{"formula": "bilayer of H-WSTe (S-W-Te from the bottom) sliding from AbA BaB to AbA CbC stacking", "case": "atomic planes listed from the bottom, A/B/C for anions and a/b/c for cations", "xc": "r²SCAN+rVV10", "remark": "not checked against measurements; rough, as the gap is nearly or fully closed", "ideal interlayer shear strength for sliding from AbA BaB stacking [MPa]": 599}
{"formula": "bilayer of HfSSe (Se-Hf-S from the bottom) on GaSe sliding from AbbA BaC to AbbA CbA stacking", "case": "stacking sequence read from the bottom up, capital letters denote anions, lattice-matched by strain", "xc": "DFT (LDA)", "remark": "not checked against measurements", "peak interlayer shear stress (out of AbbA CbA stacking) [MPa]": 477}
{"formula": "bilayer of GaSe-type Ga2SSe (Se-Ga-Ga-S from the bottom) on GaSe sliding from AbbA BccB to AbbA CaaC stacking", "case": "stacking sequence read from the bottom up, capital letters denote anions, lattice-matched by strain", "xc": "DFT (LDA)", "remark": "not checked against measurements", "peak interlayer shear stress (out of AbbA CaaC stacking) [MPa]": 286}
{"formula": "bilayer of BiTeBr (Te-Bi-Br from the bottom) sliding from AbC AcB to AbC BaC stacking", "case": "atomic planes listed from the bottom, A/B/C for anions and a/b/c for cations", "xc": "DFT (LDA)", "remark": "not checked against measurements", "peak interlayer shear stress (AbC BaC start) [MPa]": 361}
{"formula": "bilayer of GaSe-type GaInSe2 (Se-Ga-In-Se from the bottom) on GaSe-type GaInSe2 (Se-In-Ga-Se from the bottom) sliding from AbbA BaaB to AbbA CbbC stacking", "case": "atomic planes listed from the bottom, A/B/C for anions and a/b/c for cations", "xc": "r²SCAN+rVV10", "remark": "not checked against measurements; rough, as the fitted sliding curve is poor; the shear stress is rough", "peak interlayer shear stress (out of AbbA CbbC stacking) [MPa]": 318}
{"formula": "a bilayer of α-In2Se3-type Ga2S3 (fourfold side up) on α-In2Se3-type Ga2S3 (fourfold side down) sliding from AbBcA BcAaB to AbBcA CaBbC stacking", "case": "sites lettered from the bottom, anions in capitals", "xc": "optB86b-vdW", "remark": "not checked against measurements", "peak interlayer shear stress (out of AbBcA BcAaB stacking) [MPa]": 391}
{"formula": "bilayer of GaSe-type GaInS2 (S-In-Ga-S from the bottom) on GaSe sliding from AbbA BaaB to AbbA CbbC stacking", "case": "stacking sequence read from the bottom up, capital letters denote anions, lattice-matched by strain", "xc": "DFT (LDA)", "remark": "not checked against measurements", "peak interlayer shear stress (out of AbbA BaaB stacking) [MPa]": 286}
{"formula": "antiparallel bilayer of WSi2N4 sliding from AbBcBbA BaAcAaB to AbBcBbA CbBaBbC stacking", "case": "atomic planes listed from the bottom, A/B/C for anions and a/b/c for cations", "xc": "optB86b-vdW", "remark": "not checked against measurements", "peak interlayer shear stress (out of AbBcBbA BaAcAaB stacking) [MPa]": 1124}
{"formula": "SnSSe (S-Sn-Se from the bottom) on SnSe2 bilayer sliding from AbC AbC to AbC BcA stacking", "case": "stacking sequence read from the bottom up, capital letters denote anions, lattice-matched by strain", "xc": "DFT (LDA)", "remark": "not checked against measurements", "ideal interlayer shear strength for sliding from AbC AbC stacking [MPa]": 737}
{"formula": "an antiparallel bilayer of H-WTe2 on HfS2 sliding from AbC AcA to AbC BaB stacking", "case": "sites lettered from the bottom, anions in capitals, strained to a common lattice", "xc": "r²SCAN+rVV10", "remark": "not checked against measurements; rough, as the gap is nearly or fully closed", "peak interlayer shear stress (out of AbC AcA stacking) [MPa]": 502}
{"formula": "bilayer of GaSe-type GaInSe2 (Se-In-Ga-Se from the bottom) on ZrSe2 sliding from AbC AccA to AbC BaaB stacking", "case": "stacking sequence read from the bottom up, capital letters denote anions, lattice-matched by strain", "xc": "r²SCAN+rVV10", "remark": "not checked against measurements; the shear stress is rough", "maximum interlayer shear stress for sliding out of AbC AccA stacking [MPa]": 328}
{"formula": "bilayer SnS2 in antiparallel alignment as it slides from the AbC AcB to the AbC BaC configuration", "case": "P = 2 GPa along the layer normal, ABC notation starting at the bottom, uppercase for anion sites", "xc": "optB86b-vdW", "remark": "not checked against measurements", "maximum interlayer shear stress [MPa]": 784}